Simulation summary

CsCl-type TiFe
functional: DFT-PBEsol
remark: without LO-TO splitting
highest Γ-point phonon frequency: 253 cm⁻¹

Pt3Bi2Se2 in I2_13, No. 199, +2% uniaxial strain along [110], other dimensions held
functional: SevenNet-0 (machine-learned potential)
E(ε) − E(0): -1.407 meV atom⁻¹
longitudinal stress in uniaxial tension (+) or compression (−): 1.217 GPa

PtPb4 in Ccce
functional: PET-MAD-S 1.6 (machine-learned potential)
formation energy: -0.2 eV per atom

NaMgAs in P4/nmm, No. 129
functional: HSE06@PBE
calculated VBM–CBM gap: 1.7 eV